Simulation summary

[HSE06 on r2SCAN+rVV10 geometries] nonstoichiometric perovskite SrTiO3 missing 1 Sr and 1 O per 4-formula-unit supercell, lowest arrangement found, stress-free (remark: not checked against measurements): energy relative to 0.75 perovskite SrTiO3 + 0.25 rutile TiO2 = 454.5 meV per formula unit